{"formula": "IGZO (InGaZnO4)", "sg": "P2/m", "case": "F in an interstitial position next to Li on the Zn site (F_i–Li_Zn), Ga/Zn order: rows, net charge: -1, spin: 1/2, symmetry: ~C1", "xc": "DD-PBE0 on HSE06 geometries", "total fluorine spin population [electrons]": 0.06, "total gallium spin population [electrons]": -0.01, "total indium spin population [electrons]": 0.00, "total lithium spin population [electrons]": 0.00, "total oxygen spin population [electrons]": 0.95, "total zinc spin population [electrons]": 0.01}
{"formula": "orthorhombic titanium disilicide (TiSi₂)", "sg": "Cmcm", "case": "potassium incorporated on the titanium sublattice, Δμi ≤ 0 and vacancy E_f ≥ 0 as the only bounds on the rich limits, no limits from other compounds", "xc": "PBEsol on r2SCAN geometries", "remark": "not checked against measurements", "K impurity formation energy in the Ti-rich limit, referenced to bulk K [eV]": 6.06, "K impurity formation energy in the Si-rich limit, referenced to bulk K [eV]": 4.05}
{"formula": "homogeneous gas-phase protolytic reaction between InHCl2 and H2 producing InH2Cl and HCl", "xc": "transition-state theory with Eckart tunneling on PBE0-D3(BJ)//ωB97X-D3(BJ)", "remark": "the same calculation in ωB97M-V missed its lab check on rates", "log10 k_HPL at 100 °C (k in cm³/molecule/s)": -27.3, "log10 k_HPL at 200 °C (k in cm³/molecule/s)": -24.0, "log10 k_HPL at 300 °C (k in cm³/molecule/s)": -21.8, "log10 k_HPL at 400 °C (k in cm³/molecule/s)": -20.3}
{"formula": "the reaction SiH3N(C(CH3)(NCH3))(CH3)* → SiH2N(C(CH3)(NCH3))(CH3)* + H* on Ni/Si-terminated NiSi(010) (axes b < a < c)", "xc": "optB88-vdW//rev-vdW-DF2", "remark": "not checked against measurements", "reaction energy for separately adsorbed reactants and products [eV]": -0.92}
{"formula": "Cu3Sn", "sg": "Pmmn", "case": "D0a structure, axes b < c < a, in shear on (001) along [010], other stresses relaxed", "xc": "r²SCAN", "remark": "this method missed its lab check", "ideal shear strength τ_max (first peak of true stress vs. strain) [GPa]": 5.54, "ratio of ideal shear strength to shear modulus": 0.096}
{"formula": "H2(ads) → 2 H(ads) on Cp-covered Mo(321) (2.4 Cp nm⁻²)", "case": "1.67 nm² surface supercell", "xc": "r2SCAN+rVV10//rev-vdW-DF2", "remark": "the same calculation in rev-vdW-DF2 missed its lab check on clean surfaces' barriers; the layer has a lower arrangement that the search missed; the clean surface's cell may differ in width", "transition-state energy relative to that on the clean surface, both referenced to the gas phase [eV]": 0.11}
{"formula": "bare wurtzite ZnO(10-10)", "case": "ordered monolayer of the phosphonic acid C12H11O3P (R-PO(OH)2 → RPO3H* + H*, R = biphenyl-4-yl, H* on a surface anion), 3.98 molecules per nm², 2 per cell", "xc": "r2SCAN+rVV10 on rev-vdW-DF2 geometries", "remark": "this kind of calculation missed its lab check; such changes were mostly too negative; protons moved, so the layer isn't quite the equation's product", "work function change upon coating (vacuum level shift, no band bending) [eV]": -0.47}
{"formula": "F_i in a-In-Ga-Zn-O (In:Ga:Zn = 3:1:2)", "case": "site where it relaxes to a fluoride ion in the -1 charge state, d(F–In) = 2.27, 2.28, 2.44 Å, EF = EC, μ_F = ½E(F2)", "xc": "r²SCAN", "remark": "a learned potential made the glass; not checked against measurements; one site in one model; includes a lasting rearrangement of the glass", "formation energy in charge state -1 [eV]": -2.93}
{"formula": "gas-phase ligand-exchange TS for PtF6 + BCl3 → PtClF5 + BCl2F", "case": "triplet pathway, step 2 of 2", "xc": "ωB97X-D3(BJ)", "B–F distance (bond formed in the reaction) [Å]": 1.35, "B-F MBO (bond formed on reaction)": 1.03}
{"formula": "gaseous Te(tBu)", "case": "name: (tert-butyl)tellurium", "xc": "binary-encounter-Bethe (BEB) theory on G0W0 levels//ωB97X-D3(BJ)", "remark": "not checked against measurements", "total electron-impact ionization cross section at 50 eV [Å²]": 17.3, "total electron-impact ionization cross section at 70 eV [Å²]": 17.6, "total electron-impact ionization cross section at 100 eV [Å²]": 16.5, "total electron-impact ionization cross section at 200 eV [Å²]": 12.5, "total electron-impact ionization cross section at 500 eV [Å²]": 7.08, "total electron-impact ionization cross section at 1000 eV [Å²]": 4.23}
{"formula": "CuAl2", "sg": "I4/mcm", "case": "randomly placed S atoms on Al sites, 11.9 per 100 lattice sites, or 18% of the Al sites", "xc": "PBEsol", "remark": "the lattice partly rebuilt itself on relaxing", "shortest S–S distance [Å]": 2.90, "d_min(S–Cu) [Å]": 2.28, "d_min(S–Al) [Å]": 2.28, "shortest Cu–Cu distance [Å]": 2.36, "d_min(Cu–Al) [Å]": 2.36, "shortest Al–Al distance [Å]": 2.60}
{"formula": "Y-doped tetragonal (P42/nmc) ZrO2 with Y on 12.5% of cation sites and compensating vacancies on 3.12% of O sites", "case": "on a (001) polar-phase template at -2% epitaxial strain, in its own energetically favored orientation, one Zr28Y4O62 quasirandom configuration", "xc": "r2SCAN+rVV10", "volume per cation site [Å^3]": 33.53, "mean in-plane stress (tensile positive) [GPa]": -3.4}
{"formula": "c-silicon", "case": "Mn in an interstitial position next to a substitutional Au dopant (Mn_i–Au_Si), net spin moment: 3 μB for charge +1, 4 μB for charge 0", "xc": "HISS", "remark": "may be a broken-symmetry spin state; such values missed their lab check", "vertical luminescence energy for conduction-band electron capture, initial defect charge +1 [eV]": 0.71, "vertical photoionisation energy for electron release from charge state 0 [eV]": 0.93, "photon energy of vertical emission on hole capture at charge 0, if radiative [eV]": 0.49, "vertical photoionisation energy for hole release from charge state +1 [eV]": 0.71}
{"formula": "gaseous CFCl2", "case": "name: dichlorofluoromethyl radical", "xc": "G0W0@ωB97X-D3(BJ)//ωB97X-D3(BJ)", "remark": "not checked against measurements", "ionisation energy of occupied level 7, counted from the highest, degenerate levels grouped [eV]": 14.4, "ionisation energy of occupied level 8, counted from the highest, degenerate levels grouped [eV]": 14.8, "ionisation energy of occupied level 9, counted from the highest, degenerate levels grouped [eV]": 15.0, "ionisation energy of occupied level 10, counted from the highest, degenerate levels grouped [eV]": 17.2, "ionisation energy of occupied level 11, counted from the highest, degenerate levels grouped [eV]": 18.1, "ionisation energy of occupied level 12, counted from the highest, degenerate levels grouped [eV]": 18.1}
{"formula": "free-standing (110)-cut membrane of rutile-structured TiO2 (P42/mnm) comprising 6 cationic layers", "case": "p(2×1), clean surfaces, 1 Y on Ti sites plus 1 H interstitial per 38 Å², dopants in the top cation layer", "xc": "one-shot HSE06 on r2SCAN+rVV10 orbitals and geometries", "remark": "not checked against measurements; one-shot gaps come out too wide in this compound; the k-mesh can miss a band edge", "E_vac − E_CBM at the surface near the dopants [eV]": 3.13, "electron affinity (E_vac − EC), far face [eV]": 4.38, "calculated band-gap energy (counting any surface states) [eV]": 3.94}
{"formula": "ordered Mg0.5Zn0.5O", "sg": "Pmc21", "case": "In on the Mg site (In_Mg), chemically ordered alloy", "xc": "DD-RSH-CAM", "remark": "a lower state may be missing; this method missed its lab check on levels", "FWHM at 300 K of the luminescence from hole capture by a centre of charge 0 [eV]": 0.45}
{"formula": "periclase (magnesium oxide)", "case": "H in an interstitial position next to N on the O site (H_i–N_O), charge -1, spin 1/2, about Cs symmetry, nucleus: H with 4 Mg at 1.85 to 1.88 Å and 4 O at 1.91 to 1.98 Å, part of the defect and with the most spin", "xc": "HSE06", "remark": "this charge is never the stable one", "¹H isotropic hyperfine coupling constant [MHz]": 1207, "T(¹H) (A∥ = A_iso + 2T) [MHz]": 1.68, "net spin within the atom's Voronoi cell [electrons]": 0.508, "integrated s spin density inside the atomic PAW sphere [electrons]": 0.309, "integrated p spin density inside the atomic PAW sphere [electrons]": 0.001}
{"formula": "a-Ga-Zn-O (cation ratio Ga:Zn = 2:1)", "case": "Zn atom (bonded to 4 O at 1.88 to 2.14 Å), sample 4, generated by quenching, no defect introduced", "xc": "HSE06 on r2SCAN geometries", "remark": "such values missed their lab check; a learned potential made the glass", "⁶⁷Zn quadrupolar coupling constant C_Q [MHz]": 30.2}
{"formula": "clean Al(111) surface", "case": "Si atom (in SiH2; bonded to 2 H, and to 3 Al of the surface) of the adsorbed product of the step SiH2Cl* → SiH2* + Cl* (earlier: SiH2Cl2 dissociates at its bond to Cl), 0.91 nm⁻² coverage", "xc": "RPBE ΔSCF on r2SCAN+rVV10 geometries", "remark": "not checked against measurements; the product may have lower forms", "vacuum-referenced Si 2p3/2 binding-energy shift (work function of the adsorbate-free surface added) vs. gas-phase SiH2Cl2 (Si bonded to 2 H and 2 Cl) [eV]": -5.41}
{"formula": "gas-phase reaction Ir(acac)(cod) + H2O2 → Ir(OOH)(cod) + acacH", "case": "Hacac: acetylacetone (enol), acac: acetylacetonate, cod: 1,5-cyclooctadiene", "xc": "transition-state theory with Eckart tunneling on ωB97M-V//ωB97X-D3(BJ)", "remark": "this method missed its lab check on rates; in ωB97M-V at 300 °C it's limited by the products' separation, so only an upper bound; a species has a lower, rearranged form; a species is a high-lying singlet, not what would really form", "common logarithm of the limiting high-pressure reaction probability per collision at 100 °C": -14.4, "common logarithm of the limiting high-pressure reaction probability per collision at 200 °C": -11.1, "common logarithm of the limiting high-pressure reaction probability per collision at 300 °C": -9.2, "common logarithm of the limiting high-pressure reaction probability per collision at 400 °C": -8.4}
{"formula": "4H-SiC", "sg": "P63mc", "case": "Be on Si's site, 4H polytype, charge 0, spin 1, on the hexagonal site of Si, about Cs symmetry", "xc": "r2SCAN on HSE06 geometries", "remark": "such values missed their lab check; not corrected for spin contamination", "spin-spin dipolar zero-field splitting parameter D [MHz]": 1796, "unsigned ZFS E value (electron spin dipolar term only) [MHz]": 284}
{"formula": "O vacancy with added 2 H near the interface of SiO2 on Si(001) (model 2)", "case": "at a depth of 5.2 Å in amorphous SiO2 from interface 1", "xc": "r²SCAN", "remark": "one site in one model; not checked against measurements", "total detachment energy of 2 H to free atoms at unchanged charge state 0 [eV]": 6.05, "binding energy relative to 2 free H atoms (positive if bound), Fermi level at the VBM of Si [eV]": 6.05, "energy released on binding 2 free H atoms, EF at mid-gap of Si [eV]": 6.05, "E_bind (positive = bound) referenced to 2 H atoms in vacuum, EF = EC of Si [eV]": 6.05}
{"formula": "defect complex V_O + 2 H near the heterointerface of an amorphous Al2O3 film on amorphous SiO2", "case": "at a depth of 1.7 Å in amorphous SiO2 from interface 1", "xc": "r²SCAN", "remark": "one site in one model; the passivant doesn't stay bonded at the defect; includes a wider rearrangement of the stack; an unsure charge correction; the same calculation in HSE06 missed its lab check", "(+4/+2) charge transition level above the VBM of amorphous Al2O3 [eV]": 0.69}
{"formula": "aqueous reaction of water with the SiGe model cluster Ge(SiH3)(OH)2-SiH3 that breaks the Ge–Si bond", "case": "in neat water with 6 additional explicit waters, direct route without adduct formation", "xc": "LC-ωPBE-D3(BJ)/SMD//B3LYP-D4", "remark": "this method missed its lab check; ωB97M-V's barriers for Ge and SiGe are far above those from measured etch rates", "Gibbs free energy of activation ΔG‡ at 25 °C for the greatest climb from the reactants or any previously reached minimum [kJ/mol]": 160.8, "log₁₀(k_TST/s⁻¹) per bond (pure H₂O, 25 °C)": -15.4}
{"formula": "reaction Hf(CpH)(NH2)* → Hf(CpH)* + NH2* on Hf/N-terminated HfN(100)", "xc": "optB88-vdW//rev-vdW-DF2", "remark": "this method puts whole depositions too far uphill", "reaction energy for separately adsorbed reactants and products [eV]": 1.04}
{"formula": "heavily mercury-doped GaAs (F-43m, 1.4×10²¹ dopant atoms/cm³ on 6.25% of the gallium sites)", "case": "periodic charge-neutral doping, pristine r2SCAN lattice constants, SOC not included", "xc": "TASK on r2SCAN geometries", "remark": "not checked against measurements", "distance of the Fermi level below the top of the valence band when as many holes are added to the undoped host's rigid bands [eV]": 0.364, "Fermi-level density of states N(EF) for the same number of holes in rigid host bands [per eV per cm³]": 6.1e+21}
{"formula": "adsorbed Al(CH3)3Cl on Ni(111)", "xc": "rev-vdW-DF2", "remark": "this method missed its lab check; a bond is so stretched that an adsorbate may be little more than its pieces", "formation energy referenced to solid Al and gas-phase CH4, HCl and H2 [eV]": -0.78}
{"formula": "ordered Hf0.5Zr0.5O2", "sg": "Cmmm", "case": "Cu on the Hf site (Cu_Hf)", "xc": "DD-RSH-CAM", "remark": "this charge state isn't settled", "nearest-neighbor Cu-O distance (charge state -3) [Å]": 2.19, "displacement of Cu from the lattice site in charge state -3 [Å]": 0.07}
{"formula": "monolayer ZrS2 on a polar monolayer of CuGaP2Se6", "case": "√3×√3 on 1×1 cells, rotated by 30°, the polar layer strained to fit, the polar layer's dipole away from ZrS2, which lies on its side without the Cu", "xc": "HSE06 on r2SCAN+rVV10 geometries", "remark": "not checked against measurements", "VBM relative to the vacuum level above, at K of the folded supercell Brillouin zone [eV]": -6.471, "VBM weight on layer 1 from the bottom [%]": 99, "VBM weight on layer 2 from the bottom [%]": 1, "E_CBM relative to the upper vacuum level, at M in the supercell's folded zone [eV]": -5.102, "proportion of the conduction-band-edge state localised in layer 1 from the bottom [%]": 1, "proportion of the conduction-band-edge state localised in layer 2 from the bottom [%]": 99}
{"formula": "rutile SnO2", "sg": "P42/mnm", "case": "Cu on Sn's site, net spin 4 μB at charge +1 and 3 μB at charge 0, in a metastable form at charge 0", "xc": "HSE06", "remark": "the spin is unsure; such values missed their lab check", "effective phonon energy at charge +1, +1/0 configuration coordinate [meV]": 25, "Franck–Condon relaxation energy in charge state 0 after a vertical transition from charge state +1 [eV]": 1.07, "Huang–Rhys factor in charge state 0, starting from the geometry of charge state +1": 31, "effective phonon energy at charge 0, +1/0 configuration coordinate [meV]": 29, "emission FWHM at 0 K for electron capture in charge state +1 [eV]": 0.48}
{"formula": "the reaction SiH4* → SiH3* + H* on Si-terminated TaSi2(10-12) precovered with 11.8 Si per nm²", "case": "1.53 nm² cell", "xc": "rev-vdW-DF2", "remark": "this method missed its lab check on clean surfaces' barriers; it binds differently on the clean surface", "transition-state energy relative to that on the clean surface, both referenced to the gas phase [eV]": 0.99}
{"formula": "amorphous Al2O3 with 7.2 OH per nm²", "case": "band of the O-H stretch of weakly hydrogen-bonded OH bonded to Al (one mode per cell) at the reacting site after the step O-H* + HfCl4 → O-HfCl3* + HCl, 1.1 nm² cell", "xc": "PBEsol", "remark": "not checked against measurements; one small patch, and a learned potential made the glass; other bonds also changed, which the equation doesn't show; the product may have lower forms", "IIR per cell (E ⊥ surface) [km/mol]": 0.2}